LDA predicts that the KCsO(001) surface in C2/m (20.3 Å thick) has an electron affinity (EA) of 1.60 eV.
r2SCAN gives the VTi4N4(001) surface in I4/m (6.3 Å thick) a computed band-gap energy of 0.00 eV.
PBEsol gives the HgCs4P2(11-20) surface in R-3m (12.2 Å thick) a γ_surf of 0.22 J m⁻².
rVV10 predicts that the NiTiGe(010) surface in Pnma (7.4 Å thick) has a computed band-gap energy of 0.00 eV.
HSE06 predicts that neutral V_Te (next to 1 La and 5 Y) in Y3LaTe4 in Cmmm (calculated in a cell of 48 atoms) has a DOS within ~0.4 eV of E_F of 0.514 states/eV per atom.
HSE06 gives In_Au in AuRh3Y2 in R-3m (site fraction 1/4) a substitutional energy of -0.30 eV.
LDA gives the (110) surface of RhPdZnGa in P4mm (12.9 Å film) a DOS within ~0.2 eV of E_F of 0.305 states/eV per atom.
HSE06 gives Mg substituting for Sc in Sc2Pd4ZnIn in R-3m (1 in 8) a DOS within ~0.4 eV of E_F of 0.410 states/eV per atom.